DFT results

| Formula | Symmetry | Case | Method | Remark | Result |
|---|---|---|---|---|---|
| W2Ag | Fmmm, orthorhombic | - | LDA | - | density of electronic states g(E) within roughly 0.2 eV on either side of the Fermi level 0.670 states/eV per atom; mean Fermi velocity ⟨vF⟩ 5.379 10⁵ m/s |
| NbNi3 | Pmmn | (100) surface, 4.2 Å film | r2SCAN | - | density of electronic states g(E) within roughly 0.2 eV on either side of the Fermi level 0.873 states/eV per atom |
| Nb2WMo3 | Cmm2, orthorhombic | - | PBEsol | - | density of electronic states g(E) within roughly 0.2 eV on either side of the Fermi level 0.566 states/eV per atom |
| (110) Ge surface | Ia-3, cubic | 9.8 Å film, hydrogen-capped | PW91 | - | density of electronic states g(E) within roughly 0.2 eV on either side of the Fermi level 0.024 states/eV per atom |
| (100) LaRhSi3 surface | I4mm, tetragonal | 4.2 Å film | PBEsol | - | density of electronic states g(E) within roughly 0.2 eV on either side of the Fermi level 0.656 states/eV per atom |
| delafossite PdCoO2 | R-3m | (11-20) surface, 8.4 Å film | LDA | - | density of electronic states g(E) within roughly 0.2 eV on either side of the Fermi level 0.505 states/eV per atom |
| FeCoPd2 | Pmmm, orthorhombic | - | PBE | - | density of electronic states g(E) within roughly 0.2 eV on either side of the Fermi level 0.982 states/eV per atom; mean Fermi velocity ⟨vF⟩ 2.809 10⁵ m/s; spin polarization near EF -70.98 %; highest spin moment of any atom 3.054 μ_B |
| CoCuSi2 | - | (010)-oriented film, about 12 Å thick (on the ordered crystal's own axes) | PBE | - | density of electronic states g(E) within roughly 0.2 eV on either side of the Fermi level 0.504 states/eV per atom |
| TiS2 | P-3m1 | sheet, 5 layers | LDA | - | density of electronic states g(E) within roughly 0.2 eV on either side of the Fermi level 0.198 states/eV per atom |
| Au3CuSn4 | C2/m | (100) surface, 5.5 Å film | PBE | - | density of electronic states g(E) within roughly 0.2 eV on either side of the Fermi level 0.469 states/eV per atom |
| Ru | Fm-3m | - | PBE | - | density of electronic states g(E) within roughly 0.2 eV on either side of the Fermi level 1.062 states/eV per atom; mean Fermi velocity ⟨vF⟩ 6.913 10⁵ m/s |
| (110) GeAlAsSe surface | P4/mmm, tetragonal | 5.5 Å film | optB88-vdW | - | density of electronic states g(E) within roughly 0.2 eV on either side of the Fermi level 0.218 states/eV per atom |
| (010) IrNiGeSi surface | Pmc21, orthorhombic | 17.8 Å film | PBEsol | doubtful | density of electronic states g(E) within roughly 0.2 eV on either side of the Fermi level 0.315 states/eV per atom |
| CoNiAl2 | - | (110)-oriented film, about 10 Å thick, with Mn for the outermost Al | PBE | - | density of electronic states g(E) within roughly 0.2 eV on either side of the Fermi level 0.642 states/eV per atom; spin polarization near EF -6.60 %; highest spin moment of any atom 3.359 μ_B |
| (101) Cu2TlS2 surface | I4/mmm, tetragonal | 7.1 Å film | WC | - | density of electronic states g(E) within roughly 0.2 eV on either side of the Fermi level 0.442 states/eV per atom |
| (010) TaNbN2 surface | Pmc21, orthorhombic | 11.5 Å film | PBE | - | density of electronic states g(E) within roughly 0.2 eV on either side of the Fermi level 0.421 states/eV per atom |